First-principles data

formula, case, functional, remark, "E_seg, 9th → 3rd layer, under a dimer row (negative if favorable) [eV]"
"clean Si(001)-2×1, with its top layer of P", "neutral Bi atom on Si's site, 2.36 nm² cell", r²SCAN+rVV10, this method missed its lab check; includes a rearrangement of the surface, 0.33